## interstitial O near the Al2SiO5/GaN(0001) interface, 0.4 Å into the amorphous Al2SiO5 from interface 2, the N face, (000-1), of GaN against Al2SiO5, bonded to 1 H + 1 N at charge 0, bonded to 2 Al at charge -2
HSE06 results
remark: one site in one model
net spin magnetic moment in charge state -2: 0.00 μB
shortest bond length of the O atom, to Al, charge state -2: 1.681 Å
Q(O) from IAO analysis, charge state -2: -0.96 e